First-principles data

We ran r2SCAN+rVV10 on UNd2Cs2S6 (C2/m) and found that its U-site m_spin magnitude (incl. SOC, excl. 4f moments) is 1.77 Bohr magnetons.
When PuSm2Ca3N6 (C2/m) is calculated with r²SCAN, the Pu-site m_spin magnitude (incl. SOC, excl. 4f moments) is 2.08 Bohr magnetons and the net spin magnetisation M_spin of the non-4f electrons with SOC is 1.90 μB per formula unit.
When Rb3Sm3US8 (R-3m) is calculated with r2SCAN+rVV10, the U-site m_spin magnitude (incl. SOC, excl. 4f moments) is 1.77 Bohr magnetons.
We ran r2SCAN+rVV10 on UDy2K2Se6 (C2/m) and found that its U-site m_spin magnitude (incl. SOC, excl. 4f moments) is 1.86 Bohr magnetons.